Task: estimate the r²SCAN-D4//ωB97X-D3(BJ) result for the gas-phase reaction NbF5 + HCOOH → Nb(HCOO)F4 + HF (remark: the same calculation in ωB97M-V missed its lab check on transition metals' reaction enthalpies).
Answer: ΔH_rxn at 298 K 12.7 kJ/mol

Task: estimate the PBE0-D3(BJ) result for the gas-phase reaction InEt2(hmds) + NH3 → InEt(NH2)(hmds) + C2H6 (hmds: bis(trimethylsilyl)amido) (remark: not checked against measurements).
Answer: enthalpy of reaction at 298 K -34.6 kJ/mol and reaction entropy at 298 K and 1 bar 7 J/(mol K)